Simulation summary

Zn3Mg3GeO8 (space group C2/m); DFT-LDA (remark: doubtful: it includes the strain energy of another functional's geometry); energy relative to the composition-weighted average of Mg6GeO8 and Zn6GeO8 in their Fm-3m forms: -4.570 meV atom⁻¹